formula & symmetry & lab value & theory & remark & formation enthalpy [eV/atom] \\
\hline
Ti$_2$MgC & R3m & - & r2SCAN+SOC & - & -0.57 \\
Sn$_2$La & P$\bar{3}$m1 & - & HSE & - & -0.58 \\
Al$_2$Cu$_2$ZrY & P$\bar{6}$m2 & - & SOGGA11 & - & -0.46 \\
Mg$_5$AsP$_7$ & Cm & - & WC & doubtful: it includes the strain energy of another functional's geometry & -0.43 \\
ordered Sn$_{0.25}$Ge$_{0.75}$Se$_{0.25}$S$_{0.5}$Te$_{0.25}$ & Pm & - & r2SCAN+rVV10 & - & -0.22 \\
HfCa$_2$Se$_4$ & I4/mmm & - & GGA-PBEsol & - & -1.44 \\
EuY2O4I & P4/mmm & - & GGA-PBEsol & - & -3.07 \\
chalcopyrite silver indium selenide & I$\bar{4}$2d & formation enthalpy = -241.8 kJ/mol, or -0.6265 eV/atom & PET-MAD-S 1.6 (machine-learned potential) & - & -0.53 \\
LuGaO3 & R-3c & - & r²SCAN & - & -2.88 \\
Ta$_2$ZrNbSi$_2$ & I4mm & - & r²SCAN & - & -0.64 \\
InCsSe & C2/m & - & rMS-RPBEl & - & -0.70 \\
Al$_5$GaP$_3$As$_3$ & Pmm2 & - & r²SCAN & - & -0.65 \\
Zn$_2$AgAu$_2$Ca & P$\bar{3}$m1 & - & HSE & doubtful: it includes the strain energy of another functional's geometry & -0.41 \\
PdO2F2 & P-1 & - & r2SCAN+rVV10 & - & -0.89 \\
ZnInGa3 & Cm & - & OFR2 & - & 0.04 \\
BeZnSi2SbP3 & P1 & - & r²SCAN & - & -0.26 \\